Calculated properties

formula & space group & system & functional & remark & result \\
\hline
Fe$_{2}$Pd$_{8}$Sb & C2/m & - & PET-OMat-S (machine-learned potential) & - & incompressibility 143 GPa \\
V$_{2}$MnBr$_{6}$ & C2/m & 2D sheet, 1 layer & r2SCAN+rVV10 & not the ground state & electron band mass 1.27 m_e \\
MgZr$_{2}$In & P4/mmm & Zn$_{\mathrm{Mg}}$, 1 in 8 & LDA & doubtful: it includes the strain energy of another functional's geometry & substitution energy E$_{sub}$ -0.31 eV \\
BaIrP & P213 & C substituting for P, 1 in 16 & r2SCAN+SOC & - & near-Fermi-level density of states (DOS, window half-width ≈ 0.4 eV) 0.349 states/eV per atom \\
Mn2VS4 & C2/m & - & r²SCAN & - & formation energy -1.07 eV per atom \\
U2ReAl3 & P63/mmc & - & LDA (VWN) & - & near-Fermi-level density of states (DOS, window half-width ≈ 0.4 eV) 1.727 states/eV per atom; spin polarization P close to the Fermi level 32.23 %; highest spin magnetic moment among all atomic sites 1.471 μB \\
PtZn$_{3}$ & - & (100) slab, about 8 Å thick, with Co for the outermost Pt & r²SCAN & doubtful & net spin moment 0.19 μB per atom \\
ScAs$_{3}$S$_{6}$ & P2$_{1}$/m & P$_{\mathrm{As}}$ (site 1 of 3), 1 in 12 & r2SCAN+D3(BJ) & - & unit-cell edge length a 10.94 Å; length of lattice vector b 3.515 Å; cell length c 11.38 Å; doped-site bond distance d$_{avg}$, averaged over the 3 nearest neighbours 2.181 Å; change in average atomic volume 0.326 % \\
CaIr$_{4}$Si$_{2}$ & P4$_{2}$/mnm & (001)-oriented surface, 5.7 Å film & HSE06 & - & E$_{vac}$ − E$_{F}$ 4.67 eV \\
La8Sb2SeS5 & Fmmm & - & GGA-PBEsol & - & formation energy -1.90 eV per atom \\
Sc2BiSbTe6 & Cm & sheet, 1 layer & rev-vdW-DF2 & doubtful & electron affinity (EA) 4.53 eV \\
Ti$_{4}$CrGe$_{3}$ & I4/mcm & - & HSE12s & - & near-Fermi-level density of states (DOS, window half-width ≈ 0.4 eV) 0.442 states/eV per atom \\
BeZnSiGeAs$_{4}$ & C2 & - & PET-MAD-S 1.6 (machine-learned potential) & - & aggregate shear-wave velocity V$_{S}$ 3.174 km s⁻¹; Debye temperature from elastic wave velocities 380.7 K \\
Hf6PtBi & Pm-3 & neutral Bi vacancy, 32-atom cell, from the pure elements & rev-vdW-DF2 & doubtful: it includes the strain energy of another functional's geometry & ΔE$_{f}$ 3.00 eV \\
HgP$_{2}$ & P4$_{3}$2$_{1}$2 & (100)-oriented surface, 7.9 Å film & HSEsol & - & electron affinity (EA) 4.71 eV \\
FrCsMn$_{2}$Br$_{6}$ & P-6m2 & - & LDA+U & not the ground state & volume per atom 30.2 A^3/atom \\
In3P2As & Pm & - & PET-OMat-S (machine-learned potential) & - & G$_{VRH}$ 29.34 GPa; Hill-averaged Young's modulus 74.51 GPa; polycrystalline Poisson's ratio ν (Hill average) 0.270; hardness (Vickers, empirical estimate) 4.431 GPa \\
MnNi$_{2}$Ga$_{3}$ & P4/mmm & - & r²SCAN & - & near-Fermi-level density of states (DOS, window half-width ≈ 0.2 eV) 0.411 states/eV per atom; spin polarization P close to the Fermi level 1.88 %; highest spin magnetic moment among all atomic sites 3.446 μB \\
ε-Fe$_{5}$Al$_{8}$ & - & - & HSE06 & doubtful & formation energy -0.11 eV per atom \\
V$_{2}$AlN & P6$_{3}$/mmc & neutral v$_{\mathrm{Al}}$, 32-atom cell, from the pure elements & HSE06 & doubtful: it includes the strain energy of another functional's geometry & ΔE$_{f}$ 2.54 eV \\
Bi3Te2Se & P-3m1 & - & HSE06 & - & theoretical occupied-unoccupied gap 0.000 eV \\
Mg2TeCl2 & R-3m & - & mBEEF & - & theoretical largest energy gap near the Fermi level 1.789 eV; theoretical occupied-unoccupied gap 1.789 eV \\
CdHg$_{2}$S$_{3}$ & Imm2 & (100)-oriented surface, 8.3 Å film & MACE-MPA-0 (machine-learned potential) & - & surface energy 0.20 J m⁻² \\
La$_{4}$As$_{3}$N & Pm-3m & - & r²SCAN & doubtful: the cell and its end members may not have kept one structure & enthalpy of mixing ΔH$_{mix}$ from the Fm-3m end members LaN and LaAs 256.0 meV atom⁻¹ \\
Cu$_{2}$ZnO$_{4}$ & R3m & Ga$_{\mathrm{Zn}}$ (6-fold site), 1 in 4 & HSE06 & doubtful: the cell isn't fully relaxed & substitution energy E$_{sub}$ -2.15 eV \\
La2ScGe2 & - & (100) film, about 8 Å thick (on the ordered crystal's own axes), with Lu for the outermost La & r2SCAN+SOC & - & E$_{vac}$ − E$_{F}$ 3.31 eV \\
LaN2 & I4/mmm & - & MS0 & - & near-Fermi-level density of states (DOS, window half-width ≈ 0.4 eV) 0.558 states/eV per atom \\
La3Ni2Si3 & Cmcm & (010) surface, 10.9 Å film & HSE06 & doubtful: it includes the strain energy of another functional's geometry & surface energy 0.95 J m⁻² \\
Sm$_{6}$O$_{6}$TeS$_{2}$ & P-31m & - & HSE06 & - & net spin moment 2.00 μB per atom \\
Hf$_{4}$SSe$_{5}$Te$_{2}$ & P3m1 & neutral Te$_{\mathrm{Se}}$ (site 2 of 5), 36-atom cell & r2SCAN+D3(BJ) & - & mean outward NN displacement Δr around the defect 0.084 Å; largest displacement of a host atom 0.100 Å \\
C14 Laves phase BaMg$_{2}$ & - & (10-10)-oriented surface, 5.7 Å film & LDA & - & E$_{vac}$ − E$_{F}$ 1.21 eV \\
Rh$_{6}$In$_{3}$B$_{2}$Sn$_{2}$ & P-62m & neutral In$_{\mathrm{Sn}}$, 26-atom cell, from the pure elements & LDA & doubtful: it includes the strain energy of another functional's geometry & ΔE$_{f}$ 0.42 eV \\